{"formula": "K2TiN2", "sg": "P-3m1", "xc": "rev-vdW-DF2", "volume [Å³/atom]": 18.2}
{"formula": "Ba6Bi3O2", "sg": "I4/mmm", "xc": "MACE-MPA-0 (machine-learned potential)", "volume [Å³/atom]": 38.9}
{"formula": "Fe2Co", "sg": "P-3m1", "xc": "HSE06 hybrid DFT", "net moment [μB/atom]": 2.53}
{"formula": "Ca2Co2N3", "sg": "C2/m", "case": "P = 15 GPa", "xc": "DFT (PBEsol)", "volume [Å³/atom]": 11.1}